{"formula": "substitution step from [Si(OH)4] + C6H6O to [Si(C6H5O)(OH)3] + H2O in water", "case": "ligand, in any protonation state: phenolate", "xc": "LC-ωPBE-D3(BJ)/SMD//B3LYP-D4 with no outer waters", "remark": "not checked against measurements, and ωB97M-V/SMD's mean absolute error on binding constants is 8.1 log units", "log Keq at 25 °C": -3.5}
{"formula": "ligand exchange between [SbF2(OH)4]⁻ and HF yielding [SbF3(OH)3]⁻ and H2O in aqueous solution", "xc": "r²SCAN-D4/SMD//B3LYP-D4 with no outer waters", "remark": "not checked against measurements, and ωB97M-V/SMD's mean absolute error on binding constants is 8.1 log units", "log Keq at 25 °C": 6.9}
{"formula": "ligand exchange between [AsO2(HO2)(OH)]⁻ and H2O2 yielding [AsO2(HO2)2]⁻ and H2O in aqueous solution", "case": "ligand, in any protonation state: peroxide", "xc": "PBE0-D3(BJ)/SMD//B3LYP-D4 with no outer waters", "remark": "not checked against measurements, and ωB97M-V/SMD's mean absolute error on binding constants is 8.1 log units", "log Keq at 25 °C": -3.5}
{"formula": "[Sb(OH)3](aq) + H⁺(aq) + Cl⁻(aq) = [SbCl(OH)2](aq) + H2O", "xc": "DLPNO-CCSD(T)/CBS//B3LYP-D4 plus ωB97M-V/SMD solvation with no outer waters and a literature proton hydration energy", "remark": "not checked against measurements, and ωB97M-V/SMD's mean absolute error on binding constants is 8.1 log units", "log Keq at 25 °C": 8.1}
{"formula": "aqueous ligand exchange reaction [Sn(OH)6]²⁻ + C2H4O2 → [Sn(C2H3O2)(OH)5]²⁻ + H2O", "case": "ligand, in any protonation state: acetate", "xc": "ωB97M-V/SMD//B3LYP-D4 with 12 explicit outer waters plus a DLPNO-CCSD(T) correction found without them", "remark": "not checked against measurements, and ωB97M-V/SMD's mean absolute error on binding constants is 1.8 log units", "log Keq at 25 °C": 5.4}
{"formula": "substitution step from [TaO(OH)3(H2O)2] + NH3 to [TaO(NH3)(OH)3(H2O)] + H2O in water", "xc": "ωB97M-V/SMD//B3LYP-D4 with 12 explicit outer waters plus a DLPNO-CCSD(T) correction found without them", "remark": "not checked against measurements, and ωB97M-V/SMD's mean absolute error on binding constants is 1.8 log units", "log Keq at 25 °C": 3.3}
{"formula": "aqueous equilibrium [MoO(O2)2(OH)]⁻ + H2O2 ⇌ [MoO(HO2)(O2)2(H2O)]⁻", "case": "ligand, in any protonation state: peroxide", "xc": "DLPNO-CCSD(T)/CBS//B3LYP-D4 plus ωB97M-V/SMD solvation with no outer waters", "remark": "not checked against measurements, and ωB97M-V/SMD's mean absolute error on binding constants is 8.1 log units", "log Keq at 25 °C": -1.1}
{"formula": "H⁺-consuming complexation of aqueous [Hf(SO4)(OH)2(H2O)3] by HSO4⁻ yielding [Hf(SO4)2(H2O)4] and H2O", "case": "ligand, in any protonation state: sulfate", "xc": "ωB97M-V/C-PCM//B3LYP-D4 with no outer waters and a literature proton hydration energy", "remark": "not checked against measurements, and ωB97M-V/SMD's mean absolute error on binding constants is 8.1 log units", "log Keq at 25 °C": 5.1}